{"compound": "AlClF2 adsorbed on Al-terminated Al3Ti(110)", "method": "RPBE//rev-vdW-DF2", "remark": "the same calculation in rev-vdW-DF2 missed its lab check on binding energies", "harmonic free energy of adsorption at 10 Pa (200 °C) [eV]": -0.21, "harmonic free energy of adsorption at 10 Pa (300 °C) [eV]": 0.05, "harmonic free energy of adsorption at 10 Pa (400 °C) [eV]": 0.31}
{"compound": "MnP-type RhSb", "system": "r²SCAN meta-GGA geometry, axes labelled c, a, b from longest to shortest", "method": "HSE06", "ballistic conductance per area (across the (111) plane) [×10¹⁵ S/m²]": 0.379}
{"compound": "low-density amorphous structure of InGaZnO₄ at 5.53 grams per cubic centimetre", "system": "O atom (bonded to 2 In and 1 Ga; 2.80 Å from the defect) at an O vacancy (charge 0; the missing O was bonded to 3 In and 1 Ga; nearest metals In at 1.5 Å, Ga at 1.8 Å, In at 2.6 Å, In at 2.7 Å and Ga at 3.2 Å)", "method": "r²SCAN", "remark": "such values missed their lab check; a learned potential made the glass; includes a lasting rearrangement of the glass", "quadrupole coupling C_Q of ¹⁷O [MHz]": 6.56, "field-gradient asymmetry η": 0.11}
{"compound": "amorphous SiO₂ with 4.1 OH/nm²", "system": "reaction O-H* + MoO2Cl2 → O-MoO2Cl* + HCl at a full inhibitor layer of trimethoxy(propyl)silane (bound by Si(nPr)(OMe)3 + H* → SiC5H13O2* + CH4O; 2.8 per nm²), less one molecule per cell,, lateral cell area 1.45 nm², under 10 Pa of gas", "method": "transition-state theory on HSE06-D3(BJ)//r2SCAN+rVV10", "remark": "not checked against measurements; one patch of a glass that a learned potential made; the slab has a lower form; with estimated vibrations", "Arrhenius activation energy of the reaction from the adsorbed state (400 °C) [eV]": 0.90, "log10 of the rate constant of the reaction from the adsorbed state in s⁻¹ (400 °C)": 6.5, "log10 of the reverse rate constant in s⁻¹ (400 °C)": 7.4, "Arrhenius activation energy of desorption of the gaseous product (400 °C) [eV]": 0.37, "log10 of the rate constant of desorption of the gaseous product in s⁻¹ (400 °C)": 12.6, "log10 of the reaction probability per collision (400 °C)": -4.5}
{"compound": "[Ru(C₃H₆NO₂)(H₂O)₄]²⁺(aq)", "system": "octahedral, doublet, ligand bound by 1 amine N and 1 carboxyl O; ligand, in any protonation state: β-alaninate", "method": "ωB97M-V/SMD//B3LYP-D4 with 12 explicit outer waters", "total intrinsic atomic orbital charge on the outer waters [e]": 0.61}
{"compound": "elementary step *Al(CH₃)₃F + *MoOF₃ → *Al(CH₃)₂F + *MoO(CH₃)F₃ on the Mo(110) surface", "method": "rev-vdW-DF2", "remark": "this method missed its lab check; a lower minimum lies just before the saddle; only an estimate, as no saddle converged; further bonds break past the saddle", "activation barrier from the separately adsorbed reactants [eV]": 0.31}
{"compound": "aqueous equilibrium [SiO2(C2H3O2)(OH)]²⁻ + C2H4O2 + H2O ⇌ [Si(C2H3O2)2(OH)4]²⁻", "system": "ligand, in any protonation state: acetate", "method": "ωB97M-V/SMD//B3LYP-D4 with 12 explicit outer waters", "remark": "not checked against measurements, and ωB97M-V/SMD's mean absolute error on binding constants is 1.8 log units", "log10 of the equilibrium constant at 25 °C": -1.8, "standard Gibbs energy of reaction at 25 °C [kJ/mol]": 10.2}
{"compound": "surface reaction CH₂CHO(ads) + O(ads) → CH₂CO(ads) + OH(ads) on Ru(0001)", "method": "r2SCAN+rVV10//rev-vdW-DF2", "remark": "not checked against measurements", "reaction energy (each species adsorbed separately) [eV]": 0.49}
{"compound": "a free-standing (100) film of 7 cation layers cut from anatase (I41/amd) TiO2", "system": "bare", "method": "PBEsol on r2SCAN+rVV10 geometries", "remark": "not checked against measurements", "surface energy (mean of both faces) [J/m²]": 0.73, "magnitude of the difference between its faces' vacuum levels [eV]": 0.00}
{"compound": "Al- and Nb-codoped o-Hf₀.₅Zr₀.₅O₂ (Pca2₁), Al at 12.5% and Nb at 12.5% of the cation sublattice", "system": "cell and ions relaxed to zero stress, single Hf₁₂Zr₁₂Al₄Nb₄O₆₄ SQS cell", "method": "PBEsol", "remark": "not checked against measurements", "mean optical permittivity": 5.33}
{"compound": "N-doped Si (Fd-3m, 3.12 at.% substitutional N, 1.5×10²¹ cm⁻³)", "system": "ordered neutral dopants, r2SCAN lattice parameters of the pristine host, site symmetry 3m, spin-orbit coupling neglected", "method": "TASK on r2SCAN geometries", "remark": "not checked against measurements; another form is close in energy, and other methods may prefer it", "calculated mean energy of the majority-spin impurity band in the gap (above the valence band edge) [eV]": 0.10, "calculated bottom of the majority-spin impurity band in the gap (above the valence band edge) [eV]": -0.08, "calculated top of the majority-spin impurity band in the gap (above the valence band edge) [eV]": 0.23, "filling of the majority-spin impurity band in the gap [%]": 100, "share on N of the majority-spin impurity band in the gap [%]": 12, "share on N's neighbors of the majority-spin impurity band in the gap [%]": 38}
{"compound": "Ar–Ge pair (neutral atoms, isolated)", "system": "screened-to-unscreened ratio of the internuclear potential, for the lowest state found", "method": "scalar-relativistic r2SCAN", "remark": "not checked against measurements", "screening function (1.8 Å apart)": 0.000874, "screening function (2 Å apart)": 0.000428, "screening function (2.2 Å apart)": 0.000194, "screening function (2.4 Å apart)": 7.43e-05, "screening function (2.6 Å apart)": 1.58e-05, "screening function (2.8 Å apart)": -1.01e-05}
{"compound": "NiSi", "space_group": "Pnma", "system": "Pt on Si's site", "method": "RPBE + defect scattering theory", "remark": "not checked against measurements", "residual resistivity in the dilute limit (averaged over directions) [μΩ cm per at.%]": 12.7}
{"compound": "HfSi", "space_group": "No. 62", "system": "silicon-on-hafnium antisite, lowest-energy configuration found", "method": "PBEsol + dilute-defect thermodynamics with r2SCAN vibrations", "remark": "not checked against measurements", "log10 of the equilibrium concentration per lattice site at 400 °C (stoichiometric crystal)": -20.5, "log10 of the equilibrium concentration per lattice site at 400 °C (0.2 at.% excess Hf)": -49.8, "log10 of the equilibrium concentration per lattice site at 400 °C (0.2 at.% excess Si)": -2.7}
{"compound": "gas-phase dissociative ionization e⁻ + AlH2Me → AlH2⁺ + CH3 + 2 e⁻", "method": "PBE0-D3(BJ)//ωB97X-D3(BJ)", "remark": "not checked against measurements", "thermochemical threshold energy at 0 K [eV]": 10.57}
{"compound": "SiO₂ on (001) silicon (model 2)", "system": "Si atom (bonded to 4 O at 1.58 to 1.80 Å; 0.0 Å from the defect's centre; 1.5 Å into the amorphous SiO2 from the interface) at a Si dangling bond (backed by three O) (charge +1; 1.5 Å into the amorphous SiO2 from the interface) in a stack", "method": "HSE06 ΔSCF", "remark": "atoms' shifts narrowly missed their lab check; one small model of the interface; the frozen core made Si's shifts 12% too large in test molecules; includes this model's interface dipole", "core-level Si 2p binding-energy shift (relative to the mean line inside the Si without the defect) [eV]": 4.88}